DFT results

- SrNiSnH (P4/nmm): PET-OMat-S (machine-learned potential) lowest ω_opt(Γ) (< 0 if imaginary) -45.31 cm-1
- PbFe2ZrO6 (#146): SevenNet-l3i5 (machine-learned potential) lowest ω_opt(Γ) (< 0 if imaginary) 82.83 cm-1
- AlGaO3 (#161): DFT (PBEsol) lowest ω_opt(Γ) (< 0 if imaginary) 189.2 cm-1
- PbSc2SnO6 (#123): DFT (PBE) lowest ω_opt(Γ) (< 0 if imaginary) -206.3 cm-1